Calculated properties

Q: What does HSE06 ΔSCF on r²SCAN+rVV10 geometries give for a Zr atom (in C12H33N4Zr; bonded to 4 N, and to O of the surface) of reacted Zr(NEtMe)4 (turned into C12H33N4Zr (with H from the slab, on O)) on hydroxylated α-quartz SiO2(0001) (9.7 geminal OH/nm²) (surface concentration Γ = 0.70 nm⁻²) (remark: not checked against measurements; other products may be lower; less sure for a transition metal in a compound)?
A: The core-level Zr 3d5/2 binding-energy shift (relative to Zr bonded to 4 N in gaseous Zr(NEtMe)4) is 0.56 eV.

Task: estimate the HSE06 ΔSCF on r²SCAN+rVV10 geometries result for a surface Zr atom (bonded to 7 O; 1.4 Å below the surface's top heavy atom; one of 3 alike) of bare m-ZrO2(-111) surface (remark: its lab check passed, but had no case like this; less sure for a transition metal in a compound).
Answer: core-level Zr 3d5/2 binding-energy shift (relative to the substrate's own line) -0.25 eV